Formula & Symmetry & Functional & Result \\
\hline
CoNiSi4 & P4/mmm & DFT (r2SCAN) & principal EFG component V_zz at the Co site 0.37 ×10²¹ V/m²; EFG asymmetry parameter η at the Co site 0.00; modulus of the cobalt nuclear quadrupole coupling e²Qq/h 3.71 MHz; highest NQR transition frequency for Co 0.795 MHz; principal EFG component V_zz at the Si site -1.14 ×10²¹ V/m²; EFG asymmetry parameter η at the Si site 0.94 \\
IrO6RuSn & P42nm & r2SCAN shifted to the HSE06 gap & theoretical absorption onset energy minus bandgap 0.12 eV; absorption threshold for vertical transitions at α = 10 μm⁻¹ 1.69 eV; linear absorption coefficient (direct transitions, 589 nm) 33 per μm; ideal solar cell efficiency η (thickness L = 0.5 μm, direct absorption) 26.8 % \\